{"formula": "Rh2Pt5", "sg": "C2/m", "case": "(112)-oriented surface", "xc": "r²SCAN", "surface formation energy [J/m^2]": 1.8}
{"formula": "BaSc2Te4", "sg": "Pnma", "case": "(100)-oriented surface", "xc": "r2SCAN+rVV10", "semilocal EA [eV]": 3.30, "semilocal IP [eV]": 3.96}
{"formula": "LaV47N24", "sg": "Cm", "case": "(111)-oriented surface", "xc": "r²SCAN", "surface formation energy [J/m^2]": 2.5}
{"formula": "V36Rh17IrC18", "sg": "P-6m2", "xc": "r²SCAN", "net magnetization [μ_B/atom]": 0.0}
{"formula": "Ti15RuS32", "sg": "R-3m", "xc": "r²SCAN", "net magnetization [μ_B/atom]": 0.0}
{"formula": "Ca2MnF6", "sg": "I4/mmm", "case": "(102)-oriented surface", "xc": "r2SCAN+U", "surface formation energy [J/m^2]": 0.6}
{"formula": "ScTi2N2", "sg": "Immm", "case": "(105)-oriented surface", "xc": "r²SCAN", "surface formation energy [J/m^2]": 1.8}
{"formula": "Pb7GaZr8O24", "sg": "P1", "xc": "B3LYP", "heat of formation [eV per atom]": -2.7}
{"formula": "Ga3BN4", "sg": "Cm", "xc": "HSE", "net magnetization [μ_B/atom]": 0.0}
{"formula": "BaNiF4", "sg": "Cmc21", "xc": "HSE", "net magnetization [μ_B/atom]": 0.0}
{"formula": "SrSn2", "sg": "P-3m1", "xc": "r2SCAN+rVV10", "mass density [g/cm3]": 5.53, "decomposition energy (negative if stable) [meV/atom]": 8, "E_coh [eV per atom]": 3.58, "total density of states (TDOS) at EF [per eV per atom]": 0.09}
{"formula": "YZr4N5", "sg": "R-3m", "xc": "r²SCAN", "volume per atom [Å³ per atom]": 12}
{"formula": "MgAlSi", "sg": "Pnma", "case": "(210)-oriented surface", "xc": "r²SCAN", "surface formation energy [J/m^2]": 0.7}
{"formula": "HfMoN", "sg": "P4/nmm", "case": "(001)-oriented surface", "xc": "r²SCAN", "remark": "on (001), with the saddle 0.36 eV below the gas", "dissociative adsorption barrier of gas-phase H2O (r2SCAN) [eV]": 0.00}
{"formula": "Sc3MoN4", "sg": "P-1", "case": "spin polarisation off", "xc": "r²SCAN", "volume per atom [Å³ per atom]": 11}
{"formula": "Ni3Pt4Zn", "sg": "I4/mmm", "xc": "r²SCAN", "net magnetization [μ_B/atom]": 0.5}
{"formula": "PrIr2Zn4", "sg": "P42/mnm", "xc": "r2SCAN+rVV10", "bulk modulus K [GPa]": 129}
{"formula": "AuI", "sg": "P42/ncm", "xc": "HSE", "calculated E_gap [eV]": 2.2}
{"formula": "Mn6AlSi", "sg": "C2/m", "xc": "r²SCAN", "heat of formation [eV per atom]": -0.2}
{"formula": "Ba2CuO3", "sg": "Immm", "xc": "r2SCAN+U", "mass density [g/cm3]": 6.27, "decomposition energy (negative if stable) [meV/atom]": -24}
{"formula": "beta-NaVO3", "xc": "r²SCAN", "bulk modulus K [GPa]": 36}
{"formula": "Na2PbO2", "sg": "P-1", "xc": "HSE", "calculated minimum direct band gap [eV]": 2.86}
{"formula": "Hf7NbN8", "sg": "Fm-3m", "xc": "r²SCAN", "net magnetization [μ_B/atom]": 0.0}
{"formula": "Sc4SeS4", "sg": "I4/m", "case": "wavelength: 633, thickness: 10", "xc": "r²SCAN", "reflectivity difference ΔR between polarisations at λ = 633 nm [points]": 0}
{"formula": "Te4O9", "sg": "R-3", "xc": "HSE06+D3", "net magnetization [μ_B/atom]": 0.0}
{"formula": "Cs3In2I7", "sg": "C2/m", "xc": "r2SCANh", "calculated E_gap [eV]": 2.6}
{"formula": "ordered Mg0.75Zn0.25Te", "sg": "P-43m", "xc": "r2SCAN+rVV10", "net magnetization [μ_B/atom]": 0.0}
{"formula": "CuPd5Te8", "sg": "F-43m", "case": "(111)-oriented surface", "xc": "r²SCAN", "surface formation energy [J/m^2]": 0.4}
{"formula": "La17LuSc6O36", "sg": "P1", "case": "(001) surface", "xc": "r²SCAN", "surface formation energy [J/m^2]": 1.1}
{"formula": "BaMg2O3", "sg": "Immm", "xc": "r2SCAN+U, scaled to measurement", "photoluminescence (PL) emission energy of divalent manganese from r2SCAN with a Hubbard U correction [eV]": 1.64}
{"formula": "Cu2AlBSe4", "sg": "I-4", "xc": "r2SCAN+rVV10", "G [GPa]": 40, "Young modulus [GPa]": 104}
{"formula": "FeB-type YCu", "xc": "r²SCAN", "G [GPa]": 25, "Young modulus [GPa]": 68}